Formula & Case & Theory & Ionization energy [eV] \\
\hline
WS$_{2}$ & atomically thin sheet, parallel bilayer, S-on-S stacking & PBE+D3(BJ) & 5.5 \\